crystal & symmetry & system & functional & remark & surface energy γ [J m-2] \\
\hline
V2TiMoO8 & Cmm2 & (010) surface, 9.9 Å film & r2SCAN & - & 0.63 \\
Ag5Pd2 & C2/c, monoclinic & (001) surface, 11.0 Å thick layer & PET-OMat-S (machine-learned potential) & - & 1.09 \\
strontium fluorotitanate & R-3m, rhombohedral & (11-20) surface, 14.3 Å thick layer & PBEsol & doubtful: this method may have relaxed the cell to another structure than the given one & 0.11 \\
AuLaGe & P-6m2, hexagonal & (11-20) surface, 4.4 Å thick layer & PBEsol & - & 1.26 \\
TaWN2 & P3m1 & (11-20) surface, 7.5 Å film & MACE-MPA-0 (machine-learned potential) & doubtful: the cells may differ in a second way, such as a distortion that only some of them made, so their differences needn't come from the stated change & 1.09 \\
TiNi2Al5 & I4/mmm & (100) surface, 9.8 Å film & LDA & doubtful: it includes the strain energy of another functional's geometry & 2.00 \\
ZnCuAuRh & F-43m, cubic & (110) surface, 10.6 Å thick layer & rMS-RPBEl & doubtful: it includes the strain energy of another functional's geometry & 1.45 \\
GeSc2Te4 & I-4m2, tetragonal & (100) surface, 14.6 Å thick layer & r2SCAN & - & 0.28 \\
Sr3Ni3Ga4 & R3m & (11-20) surface, 10.3 Å film & PET-OMat-S (machine-learned potential) & - & 0.85 \\
GaZnPdCa & R3m, rhombohedral & (11-20) surface, 8.7 Å thick layer & SevenNet-0 (machine-learned potential) & - & 0.77 \\
SrHOBr & C2/m, monoclinic & (010) surface, 4.2 Å thick layer & PBEsol & - & 0.36 \\
Sn3Au3K & Pmmn, orthorhombic & (010) surface, 11.5 Å thick layer & optB86b-vdW & doubtful: it includes the strain energy of another functional's geometry & 0.69 \\
CuAgHf2 & P4mm, tetragonal & (110) surface, 9.4 Å thick layer & MACE-MPA-0 (machine-learned potential) & - & 1.55 \\
MoW2TaP4 & P-6m2, hexagonal & (11-20) surface, 4.8 Å thick layer & SevenNet-l3i5 (machine-learned potential) & - & 1.97 \\
ZrCu2Zn & Fm-3m & (110) surface, 6.5 Å film & MS1 & doubtful: it includes the strain energy of another functional's geometry & 1.79 \\
NbZnGa & P4/nmm & (100) surface, 3.7 Å film & r2SCAN+SOC & - & 1.88 \\
Mg2ZnS2Se & Cmc21 & (110) surface, 18.0 Å film & vdW-DF-cx & doubtful: it includes the strain energy of another functional's geometry & 0.62 \\
NiIr3 & I4/mmm, tetragonal & (100) surface, 5.6 Å thick layer & r2SCAN & - & 2.98 \\
PtKO6I & P312, trigonal & (11-20) surface, 5.2 Å thick layer & MS-PBEl & doubtful: it includes the strain energy of another functional's geometry & 0.72 \\
CuYS2 & P3m1, trigonal & (11-20) surface, 3.9 Å thick layer & PBEsol & - & 0.64 \\
zinc-blende AlAs & F-43m & (110) surface, 8.0 Å film & SCAN & doubtful: it includes the strain energy of another functional's geometry & 0.87 \\
WCa3N3 & P6_3/m, hexagonal & (0001) surface, 12.5 Å thick layer & PBEsol & doubtful: the reference from which the result counts may be unsound & 0.67 \\
RhCo3Ni2 & P3m1 & (11-20) surface, 3.8 Å film & HSE06 & doubtful: it includes the strain energy of another functional's geometry & 1.78 \\
MnFe3Co & Cm & (010) surface, 7.9 Å film & PBEsol & - & 2.88 \\